Simulation summary

When the (0 1 0) face of barium calcium uranium oxide Ba₂CaUO₆ in P2₁/c (6.1 Å slab) is calculated with HSEsol, the calculated band gap is 3.4 eV.